Computed values

compound; symmetry; case; method; remark; result
Zr2HfN3; #164; (10-10) surface, 11.1 Å slab; GGA-PBEsol; -; surface energy 2.79 J/m²
ZrTi2CN2; #107; -; LDA; -; density of states within about 0.2 eV of the Fermi level 0.336 states/eV per atom
Mg2BrCl3; -; sheet; GGA-PBEsol; -; "mean in-plane Young's modulus of the sheet 31.09 N/m; energy of mixing from MgCl2 and MgBr2 as such sheets 10.02 meV/atom"
Zn2Cd3S4Te; I-4m2; neutral Cd vacancy (next to 4 S), 30-atom cell, from the pure elements; GGA-PBE; doubtful: it includes the strain energy of another functional's geometry; formation energy 3.15 eV